Computed values

| Compound | System | Method | Remark | Result |
|---|---|---|---|---|
| iPr-dad adsorbed on Ni(111) | iPr-dad: 1,4-diisopropyl-1,4-diazabutadiene | rev-vdW-DF2 | - | shortest bond from adsorbate N to surface Ni 1.91 Å; shortest bond from adsorbate C to surface Ni 2.04 Å; longest C-C bond length within the adsorbate 1.53 Å; longest C-N bond length within the adsorbate 1.50 Å |
| SiCl2OCH(CH2N(CH3)2)(CH3) adsorbed on the nickel-terminated (100) surface of δ-phase Ni2Si (indexed with b < a < c) | - | rev-vdW-DF2 | - | shortest bond from adsorbate N to surface Ni 2.06 Å; shortest bond from adsorbate Si to surface Ni 2.21 Å; shortest bond from adsorbate Cl to surface Ni 2.33 Å; C-C bond length within the adsorbate 1.52 Å; longest C-N bond length within the adsorbate 1.50 Å; C-O bond length within the adsorbate 1.42 Å |
| benzotriazole adsorbed on bare NiSi(010), in the setting Pnma, whose b is the shortest axis | adsorbed as the whole molecule, 0.89 per square nanometre | r2SCAN+rVV10 | the thin slab distorts; the surface is metastable, as it has a lower form | shortest bond from adsorbate N to surface Ni 2.13 Å; shortest bond from adsorbate N to surface Si 1.80 Å; largest change in N-N bond length on adsorption 0.134 Å; largest change in C-N bond length on adsorption 0.074 Å; largest change in C-C bond length on adsorption -0.016 Å |